DFT results

HSE06 run on Mg3MoO6 [#148], Ta_Mo center (site 1 of 2), site fraction 1/4 finished: calculated maximum gap around the Fermi energy = 3.530 eV, calculated gap between the highest occupied and lowest unoccupied levels = 0.000 eV, cell spin magnetic moment = 1 μB, largest single-site spin moment (m_max) = 0.102 μB
r²SCAN run on HgZn2SSe2 [Cm] finished: formation energy from the elements = -0.67 eV atom⁻¹
HSE06 run on MgCd3Se4 [#215] finished: mass per unit volume = 4.971 g cm⁻³, ⟨dNN⟩ = 2.609 Å, a-axis length = 6.094 Å, average distance from Se to its 4 nearest neighbors = 2.639 Å
HSE06 run on (001)-oriented aluminum monophosphide surface [#136], 3.9 Å slab finished: calculated lowest direct bandgap = 3.348 eV [measured: bulk AlP (zincblende, F-43m): smallest direct gap = 3.62 eV (298 K)]